AsCeGaNi2(100) surface (I4mm, #107), 6.1 Å slab; DFT-r2SCAN (remark: doubtful: it includes the strain energy of another functional's geometry); surface formation energy 1.5 J m⁻²
CHfN2Ti2(110) surface (I4/mmm, #139), 6.6 Å slab; DFT-PBE; surface formation energy 1.2 J m⁻²
rocksalt CaTe(110) surface (Fm-3m, #225), 11.1 Å slab; DFT (LDA); surface formation energy 0.8 J m⁻²
TaNbAsP (Imm2), (010) surface, 6.8 Å film; PET-OMat-S (machine-learned potential); surface formation energy 2.4 J m⁻²
GeSi5W3(010) surface (Fmm2, #42), 13.8 Å slab; SevenNet-l3i5 (machine-learned potential); surface formation energy 1.7 J m⁻²
Hf3Co2Ge3 (Cmcm), (001) surface, 6.6 Å film; DFT-r2SCAN (remark: doubtful: it includes the strain energy of another functional's geometry); surface formation energy 1.8 J m⁻²
BLaNNi(100) surface (P4/nmm, #129), 5.6 Å slab; DFT-PBEsol (remark: doubtful: it includes the strain energy of another functional's geometry); surface formation energy 1.9 J m⁻²
Pt2Mo-type VNi2 (Immm), (001) surface, 15.0 Å film; MEAM (force field); surface formation energy 2.4 J m⁻²
ordered Hf0.25Zr0.75(11-20) surface (P-6m2, #187), 7.9 Å slab; DFT-r2SCAN (remark: doubtful: it includes the strain energy of another functional's geometry); surface formation energy 1.8 J m⁻²
CN2Zr3(001) surface (Immm, #71), 9.9 Å slab; DFT-PBE; surface formation energy 2.4 J m⁻²
NbNiSi(110) surface (F-43m, #216), 8.0 Å slab; DFT-PBE; surface formation energy 1.8 J m⁻²
La3ScGe3 (P-6m2), (11-20) surface, 7.0 Å film; DFT-PBE; surface formation energy 1.0 J m⁻²
ZnHgSSe (R3m), (11-20) surface, 4.1 Å film; MACE-MPA-0+D3(BJ) (machine-learned potential); surface formation energy 0.4 J m⁻²
Al2CoCu(110) surface (P4/mmm, #123), 12.2 Å slab; DFT (LDA) (remark: doubtful: it includes the strain energy of another functional's geometry); surface formation energy 2.1 J m⁻²
AlLiS2(11-20) surface (P3m1, #156), 11.3 Å slab; PET-MAD-S 1.6 (machine-learned potential); surface formation energy 0.3 J m⁻²
GePdTi(10-10) surface (P-62m, #189), 9.5 Å slab; DFT-PBEsol; surface formation energy 2.0 J m⁻²
cuprite Cu2O(111) surface, 7.3 Å slab; PET-OMat-S+D3(BJ) (machine-learned potential); surface formation energy 1.2 J m⁻²
monoclinic O2Zr(001) surface, 10.4 Å slab; PET-OMAD-S (machine-learned potential); surface formation energy 1.5 J m⁻²; vs experiment: O2Zr (monoclinic, P21/c): mean surface energy = 1.9 J/m² (surface enthalpy, derived from experimental data)
ordered Mg0.5Zn0.5O(11-20) surface (R3m, #160), 9.8 Å slab; DFT-r2SCAN (remark: doubtful: it includes the strain energy of another functional's geometry); surface formation energy 1.3 J m⁻²
quartz (O2Si) (P3_221, #154), (0001) surface, 7.4 Å slab; PBE+D3(BJ) (remark: doubtful: it includes the strain energy of another functional's geometry); surface formation energy 2.3 J m⁻²; vs experiment: O2Si (quartz, P3121): mean surface energy = 0.78 J/m² (powder)
CsKO(110) surface (F-43m, #216), 4.7 Å slab; PBE+D3(BJ) (remark: doubtful: it includes the strain energy of another functional's geometry); surface formation energy 0.2 J m⁻²
PdSeTe(11-20) surface (P3m1, #156), 7.9 Å slab; SevenNet-l3i5 (machine-learned potential); surface formation energy 0.4 J m⁻²
O2V(R), (100) surface, 4.5 Å slab; DFT-PBE (remark: doubtful: it includes the strain energy of another functional's geometry); surface formation energy 0.6 J m⁻²
rocksalt PbSe(110) surface (Fm-3m, #225), 6.4 Å slab; RPBE (remark: doubtful: it includes the strain energy of another functional's geometry); surface formation energy 0.4 J m⁻²